DFT results

H-terminated GaN(000-1), reaction AlCH3(g) + H* → AlH(CH3)* (insertion in a surface bond) at a surface N atom, H on three top atoms in four, 1.05 nm² cell | r2SCAN+rVV10 | Bader charge of the reacting N atom at the transition state -1.53 e | Bader charge of the reacting H atom at the transition state -0.31 e | Bader charge of the reacting Al atom at the transition state 1.75 e
hydroxylated hexagonal La<sub>2</sub>O<sub>3</sub>(0001) surface with 10.0 OH/nm², reaction OH* + NH3 → NH2* + H2O (surface group's replacement), 1.20 nm² cell | r2SCAN+rVV10 (remark: the saddle covers only a later part of the step) | Bader charge of the reacting N atom at the transition state -1.37 e
Pt(111) surface, no adsorbates or surface termination groups, reaction N2H4 → NHNH2* + H* (dissociative adsorption), 1.07 nm² cell | r2SCAN+rVV10 (remark: its electronic state is in doubt) | Bader charge of the reacting N atom at the transition state -0.61 e | Bader charge of the reacting H atom at the transition state 0.21 e
Rh(111) surface, no adsorbates or surface termination groups, reaction NH2* → NH* + H* (ligand's decomposition on a metal; following NH3 → NH2* + H), 0.99 nm² cell | r2SCAN+rVV10 (remark: r2SCAN+rVV10's magnetism here may be an artefact) | Bader charge of the reacting N atom at the transition state -0.95 e | Bader charge of the reacting H atom at the transition state 0.13 e